Calculated properties

low-density amorphous InGaZnO4 (5.24 g/cm³), O atom (of a hydroxyl; neighbours Zn at 1.97 Å (which has 4 O), Zn at 2.17 Å (4 O), In at 2.20 Å (5 O); H at 0.970 Å; 0.97 Å from the defect) at interstitial H (charge +1; as a hydroxyl; nearest metals Zn at 2.4 Å, In at 2.6 Å, Zn at 2.6 Å, Zn at 2.8 Å and In at 2.9 Å), broadening of 1 eV, energy axis shifted so the ZnO peak matches experiment by LAK with a full core hole on r²SCAN geometries (remark: not checked against measurements; a learned potential made the glass) => absolute height of the 1st of 3 peaks in the oxygen K-edge absorption spectrum 1.52 Mb, O K-edge absorption cross section at the 2nd of 3 peaks 0.52 Mb, oxygen K-edge X-ray absorption cross section at peak 3 of 3 0.53 Mb